DFT results

formula, space group, case, functional, remark, result
VFeN2, P-4m2, -3% [100] uniaxial strain, DFT-PBE, -, electronic DOS in a window of about ±0.2 eV centered on the Fermi energy 0.793 states/eV per atom; ⟨vF⟩ 2.261 10⁵ m/s; DOS spin polarization near EF -1.20 %; largest local spin magnetic moment μ_spin 0.223 Bohr magnetons
ReWS4, P-6m2, -, DFT-PBE, -, electronic DOS in a window of about ±0.2 eV centered on the Fermi energy 0.592 states/eV per atom
MnCoPd3Cu3, Pmm2, -, DFT-PBEsol, -, electronic DOS in a window of about ±0.2 eV centered on the Fermi energy 1.104 states/eV per atom; DOS spin polarization near EF -69.91 %; largest local spin magnetic moment μ_spin 3.872 Bohr magnetons
hcp Sr, P63/mmc, -, WC, -, electronic DOS in a window of about ±0.2 eV centered on the Fermi energy 0.881 states/eV per atom
VSi3, Pm-3n, same cell size and shape as VGe3, PW91, -, electronic DOS in a window of about ±0.2 eV centered on the Fermi energy 0.544 states/eV per atom; DOS spin polarization near EF -42.28 %; largest local spin magnetic moment μ_spin 1.373 Bohr magnetons
Rh3Al, P-6m2, -, DFT-PBE, -, electronic DOS in a window of about ±0.2 eV centered on the Fermi energy 1.204 states/eV per atom; ⟨vF⟩ 2.985 10⁵ m/s
SnReS4, P-6m2, -, DFT-PBE, -, electronic DOS in a window of about ±0.2 eV centered on the Fermi energy 0.375 states/eV per atom
In2Bi, P6/mmm, -, DFT-r2SCAN, doubtful, electronic DOS in a window of about ±0.2 eV centered on the Fermi energy 0.392 states/eV per atom
Co2AlGa, Fm-3m, same cell size and shape as Co2MnGa, DFT-r2SCAN, -, electronic DOS in a window of about ±0.2 eV centered on the Fermi energy 0.479 states/eV per atom; ⟨vF⟩ 3.615 10⁵ m/s; DOS spin polarization near EF 61.62 %; shear modulus (VRH average) 70.96 GPa; aggregate Young's modulus Y (VRH) 189.7 GPa; second-order elastic constant C11 223.9 GPa
SnPb2Ge3, I-4m2, "ε = +4.5% along [100], all other strain components zero", DFT-PBEsol, -, electronic DOS in a window of about ±0.2 eV centered on the Fermi energy 0.157 states/eV per atom; E_strain 13.60 meV per atom; uniaxial stress σ (positive in tension) 3.194 GPa
gamma-MoC, -, +0.75% [1-100]/[11-20] shear strain, DFT (LDA), -, electronic DOS in a window of about ±0.2 eV centered on the Fermi energy 0.214 states/eV per atom; ⟨vF⟩ 5.602 10⁵ m/s
HfWCN, R3m, -, r2SCAN+rVV10, -, electronic DOS in a window of about ±0.2 eV centered on the Fermi energy 0.301 states/eV per atom; ⟨vF⟩ 6.619 10⁵ m/s
TiGeSi, C2/c, +1% [100] uniaxial strain, DFT-PBEsol, -, electronic DOS in a window of about ±0.2 eV centered on the Fermi energy 0.366 states/eV per atom
LiZnAuSn, F-43m, -, optB86b-vdW, -, electronic DOS in a window of about ±0.2 eV centered on the Fermi energy 0.258 states/eV per atom; ⟨vF⟩ 10.34 10⁵ m/s
TaNbAsP, Imm2, +1.6% [010] uniaxial strain, DFT-PBEsol, -, electronic DOS in a window of about ±0.2 eV centered on the Fermi energy 0.148 states/eV per atom; E_strain 2.661 meV per atom; uniaxial stress σ (positive in tension) 3.353 GPa
CuAlSn, I4mm, -, DFT-PBEsol, -, electronic DOS in a window of about ±0.2 eV centered on the Fermi energy 0.371 states/eV per atom; ⟨vF⟩ 11.63 10⁵ m/s
Mn2Ir4HgGe, R-3m, -, DFT-r2SCAN, -, electronic DOS in a window of about ±0.2 eV centered on the Fermi energy 0.494 states/eV per atom; DOS spin polarization near EF 67.78 %; largest local spin magnetic moment μ_spin 3.783 Bohr magnetons
AgAuCl2, P3m1, -, DFT-PBEsol, doubtful, electronic DOS in a window of about ±0.2 eV centered on the Fermi energy 0.227 states/eV per atom
CuGaS2, P3m1, +2% biaxial strain parallel to (10-10), DFT (LDA), "doubtful: the average over energy may be far from the value at the Fermi level itself, and can even change the other way", electronic DOS in a window of about ±0.2 eV centered on the Fermi energy 0.177 states/eV per atom
LiCdH2, P4/mmm, at 5 gigapascals, DFT-PBEsol, -, electronic DOS in a window of about ±0.2 eV centered on the Fermi energy 0.158 states/eV per atom; ⟨vF⟩ 9.696 10⁵ m/s
CuNi3In2, P-6m2, +1% biaxial strain in the (0001) plane, DFT-PBEsol, -, electronic DOS in a window of about ±0.2 eV centered on the Fermi energy 0.478 states/eV per atom; E_strain 1.924 meV per atom
Cu3Al, Pmmn, -0.5% biaxial strain parallel to (010), DFT-PBE, -, electronic DOS in a window of about ±0.2 eV centered on the Fermi energy 0.333 states/eV per atom; E_strain 0.547 meV per atom; mean biaxial stress (tension positive) -1.020 GPa
Pt2Si, I4/mmm, +0.5% biaxial strain in the (001) plane, DFT-r2SCAN, -, electronic DOS in a window of about ±0.2 eV centered on the Fermi energy 0.252 states/eV per atom; ⟨vF⟩ 10.49 10⁵ m/s; E_strain 0.746 meV per atom; mean biaxial stress (tension positive) 1.518 GPa
Ti3Mn3InAs, Amm2, -, DFT-r2SCAN, doubtful, electronic DOS in a window of about ±0.2 eV centered on the Fermi energy 0.623 states/eV per atom; DOS spin polarization near EF 3.20 %; largest local spin magnetic moment μ_spin 3.207 Bohr magnetons
CuTe, -, sheet, DFT-PBE, -, electronic DOS in a window of about ±0.2 eV centered on the Fermi energy 0.354 states/eV per atom
TiPtAl2, Pmn21, -, DFT (LDA), -, electronic DOS in a window of about ±0.2 eV centered on the Fermi energy 0.674 states/eV per atom
Li3Cd, Fm-3m, -, DFT-PBEsol, -, electronic DOS in a window of about ±0.2 eV centered on the Fermi energy 0.442 states/eV per atom; ⟨vF⟩ 7.856 10⁵ m/s; shear modulus (VRH average) 9.31 GPa; aggregate Young's modulus Y (VRH) 24.77 GPa; second-order elastic constant C11 27.54 GPa; second-order elastic constant C12 22.79 GPa
InBP2, P3m1, -, DFT-PBEsol, -, electronic DOS in a window of about ±0.2 eV centered on the Fermi energy 0.141 states/eV per atom
VZn3, Pm-3m, -1.5% biaxial strain parallel to (001), WC, -, electronic DOS in a window of about ±0.2 eV centered on the Fermi energy 0.448 states/eV per atom; ⟨vF⟩ 3.827 10⁵ m/s; E_strain 4.460 meV per atom; mean biaxial stress (tension positive) -3.814 GPa
Ag2CuSn, Pmm2, +3% biaxial strain parallel to (010), PBE+D3, -, electronic DOS in a window of about ±0.2 eV centered on the Fermi energy 0.278 states/eV per atom; mean biaxial stress (tension positive) 3.579 GPa
ZrNbMo2N4, P2/m, -0.75% biaxial strain parallel to (001), DFT-PBEsol, -, electronic DOS in a window of about ±0.2 eV centered on the Fermi energy 0.312 states/eV per atom; E_strain 2.438 meV per atom; mean biaxial stress (tension positive) -5.058 GPa
AlB2-type TiB2, P6/mmm, "-3% biaxial strain in the (11-20) plane, other dimensions held", DFT-r2SCAN, -, electronic DOS in a window of about ±0.2 eV centered on the Fermi energy 0.112 states/eV per atom; E_strain 35.42 meV per atom; mean biaxial stress (tension positive) -23.32 GPa